DFT-r2SCAN run on Nb4N3 (space group I4/mmm), Cd migration by the vacancy mechanism, on Nb's site, paired with a vacancy of Nb finished: net Bader charge of the Cd atom in the transition state = 0.56 e, magnetic moment of Cd at the transition state = 0 Bohr magnetons, V_rel (saddle point) = 1.9 Å3, d_min(Cd-N) at the TS = 2.33 angstrom, d_min(Cd-Nb) at the TS = 2.80 angstrom